a-HfO2/a-InGa3Zn2O8 stack, Hf atom (bonded to 6 O at 2.01 to 2.31 Å and 2 F at 2.24 to 2.52 Å; bonded to the added F; 0.2 Å into the amorphous HfO2 from the interface) at an O vacancy with added 2 F (charge 0; 1.4 Å into the amorphous HfO2 from the interface) in a stack by PBEsol ΔSCF on HSE06 geometries (remark: atoms' shifts narrowly missed their lab check; one small model of the interface; includes a wider rearrangement of the stack; the frozen core made Hf's shifts 21% too large in test molecules) → core-level shift (CLS) of Hf 4f from its mean binding energy inside the pristine (defect-free) amorphous HfO2 -0.20 eV, hafnium 4f chemical shift excluding final-state screening, referred to the average photoemission line inside the amorphous HfO2 film without the defect -0.24 eV, final-state relaxation component of the hafnium 4f photoemission shift from the average line inside the amorphous HfO2 before the defect is introduced 0.04 eV